DFT results

LiFeBr4 (space group Cmmm) by rSCAN (remark: doubtful: it includes the strain energy of another functional's geometry) -> ΔH$_{f}$ -1.10 eV atom⁻¹
Rb$_{2}$ZnGeSe$_{4}$ (space group I$\bar{4}$2m, tetragonal) by r2SCAN meta-GGA -> mean atomic volume 28.5 Å^3/atom
Ca$_{3}$AuAl$_{3}$Si$_{2}$ (calcium gold aluminum silicide) (space group P$\bar{6}$2m, hexagonal) by r2SCAN meta-GGA -> D$_{calc}$ 4.137 g cm⁻³, ⟨d$_{NN}$⟩ 2.786 Å, a-axis length 6.933 Å, lattice constant c 4.381 Å, average of the 9 shortest interatomic distances from the Au site 2.826 Å
MgHg$_{2}$ZnTe$_{4}$ (magnesium mercury zinc telluride) (space group R3m, rhombohedral) by HSE06 hybrid DFT -> computed energy band gap 0.74 eV
BaCuAs$_{2}$ (barium copper arsenide) (space group Cmcm, orthorhombic), (001) plane strained biaxially by -0.5% by DFT (PBEsol) -> mean atomic volume 21.8 Å^3/atom
Zr2SnPtSe8 (space group P3m1) by rVV10 -> ΔH$_{f}$ -0.82 eV atom⁻¹
intermetallic LaLuScAu$_{3}$ (space group I4/mmm, tetragonal) by HSE06 hybrid DFT -> ΔH$_{f}$ -0.83 eV atom⁻¹
intermetallic Y$_{2}$ZnIn (space group P4/mmm, tetragonal), +2.4% uniaxial deformation along [001] by HISS -> computed energy band gap 0.00 eV
CdZn$_{3}$Se$_{2}$Te$_{2}$ (space group R3m, rhombohedral), +0.75% uniaxial deformation along [11$\bar{2}$0] by PET-OMat-S (machine-learned potential) -> lowest optical phonon frequency at Γ (imaginary shown as negative) 27.72 cm-1
MgZn3Se2Te2 (space group P3m1) by DFT-LDA -> computed minimum vertical band gap 0.634 eV
TaCuGeSi (space group P4/nmm) by r2SCAN meta-GGA -> bulk resistivity at room temperature 54.6 micro-ohm cm
Au$_{8}$SeF$_{6}$ (space group R$\bar{3}$, rhombohedral), lattice fixed to that of Au$_{8}$SF$_{6}$ by mTASK -> computed energy band gap 0.00 eV